[r2SCAN meta-GGA] a-InGaZnO (In:Ga:Zn = 1:1:4), O atom (bonded to 1 In and 3 Zn; 3.82 Å from the defect) at interstitial H (charge -1; as a hydroxyl; nearest metals Zn at 2.5 Å, Zn at 2.5 Å, Zn at 2.5 Å, Zn at 2.6 Å and Zn at 3.1 Å) (remark: not checked against measurements; a learned potential made the glass; metals trap two of the electrons, and in HSE06 such forms are almost never as stable as charge +1; without the cell's charged background, about 0.2 eV higher per unit of positive charge; with the core hole its sign may differ): O 1s binding energy shift in the initial-state approximation, relative to the O mean in the pristine film = 0.37 eV, initial-state chemical shift of the O 1s XPS binding energy from the same atom's defect-free value = -0.03 eV
[optB88-vdW//rev-vdW-DF2] scission of surface-bound CCH₂OH into surface-bound CH₂C and OH on Co(0001) (remark: not checked against measurements): ΔE of reaction with adsorbates at infinite separation = -0.79 eV
[harmonic transition-state theory on optB88-vdW//rev-vdW-DF2] WOI₄* → WOI₃* + I* on W(110) (remark: the same calculation in rev-vdW-DF2 missed its lab check on barriers; a reactant or product has no intact minimum): log₁₀(k_−1/s⁻¹), reverse step, per site with θ = 1 for each reacting adsorbate, T = 300 °C = 4.5
[r2SCAN with a full core hole] amorphous In-Ga-Zn oxide (In:Ga:Zn = 1:1:2), O atom (neighbours Zn at 1.83 Å (which has 3 O), Ga at 1.85 Å (4 O), Zn at 1.95 Å (5 O); 3.48 Å from the defect) at an O vacancy (charge +2; the missing O was bonded to 1 Ga and 2 Zn; nearest metals Zn at 2.4 Å, Zn at 2.5 Å, Ga at 3.0 Å, Zn at 3.6 Å and Zn at 3.6 Å), 1 eV broadening, energy scale calibrated to ZnO's measured peak (remark: such values missed their lab check; a learned potential made the glass): oxygen K-edge XAS onset (0.25 Mb cross-section threshold) = 531.95 eV, O K-edge absorption centroid position in the 528–548 eV window = 538.89 eV, oxygen K-edge absorption peak energy (1st of 3 peaks) = 534.5 eV, absorption peak position E_peak at the O K edge (peak 2 of 3) = 535.9 eV, oxygen K-edge NEXAFS peak position (3rd peak out of 3) = 545.1 eV
[ωB97X-D3(BJ)] gaseous Fe(CO)3(PH3)⁻, doublet, anion of: tricarbonyl(phosphine)iron: shortest distance from the central iron atom to a ligand carbon atom = 1.761 Å, longest Fe(center)–C(ligand) distance = 1.768 Å, Fe–P distance = 2.140 Å, θ_min(C–Fe–C) = 99 degrees, maximum C-Fe-C angle = 121 degrees, minimum bond angle θ(C–Fe–P) = 99 degrees
[HSE06 (partly with r2SCAN force constants) + T-matrix and Boltzmann transport] C (Fd-3m), Cr on C's site, neutral, 2 unpaired electrons, 1e20 defects/cm³ (remark: the same calculation in r2SCAN missed its lab check; leaves out scattering by the defect's spin or reorientation; from a small supercell, whose images affect the defect strongly): lattice thermal conductivity suppression (1 − κ_L/κ_L,0) at 300 K = 76 %, additional thermal resistivity at 300 K = 1.2 m K/kW
[scalar-relativistic r2SCAN] neutral Sn atom interacting with a neutral Xe atom in vacuum, lowest electronic state found, positive if the Xe end is positive: dipole moment function μ(R) at R = 2.4 Å = 3.47 D, dipole moment function μ(R) at R = 2.6 Å = 2.98 D, dipole moment function μ(R) at R = 2.8 Å = 2.51 D, dipole moment function μ(R) at R = 3 Å = 2.06 D, dipole moment function μ(R) at R = 3.25 Å = 1.56 D
[PBE0-D3(BJ)] gaseous NbF5(PMe3): molecular dipole moment = 6.03 D, energy of the highest occupied molecular orbital = -8.07 eV, calculated E_LUMO − E_HOMO = 5.78 eV, ZPE correction to the electronic energy = 329.6 kJ mol⁻¹, S°_298 = 518 J/(mol K), strongest infrared absorption peak, harmonic wavenumber = 663 1/cm